Calculated properties

Q: What does r2SCAN+rVV10 give for the (001) surface of TlLaTe4 (P4/nbm) (remark: may be polar)?
A: The surface energy is 0.5 J/m2.

Task: estimate the r2SCAN result for a (011)-oriented surface of double perovskite Ca2FeMoO6.
Answer: surface energy 1.1 J/m2

Q: What does r2SCAN+rVV10 give for a (210)-oriented surface of BaBi3 (Pm-3m)?
A: The surface energy is 0.6 J/m2.

Q: What does r2SCAN+rVV10 give for a (131)-oriented surface of Hg2In5Te2 (Cmce) (remark: perhaps lowered by a distortion)?
A: The surface energy is 0.5 J/m2.

Task: estimate the r2SCAN result for a (110)-oriented surface of ZrO2 (C2/m).
Answer: surface energy 0.9 J/m2
When ZrO2 (monoclinic, P21/c) is measured, the mean surface energy is 3.4 J/m² (surface enthalpy, anhydrous surface, averaged over facets, calorimetry on nanoparticles).

Q: What does r2SCAN give for a (110)-oriented surface of pyrochlore La2Hf2O7?
A: The surface energy is 1.2 J/m2.

Q: What does r2SCAN give for a (023)-oriented surface of Zr4TlC2 (Cmcm)?
A: The surface energy is 1.7 J/m2.

Task: estimate the r2SCAN result for the (110) surface of Ti6In2O (C2/m).
Answer: surface energy 1.7 J/m2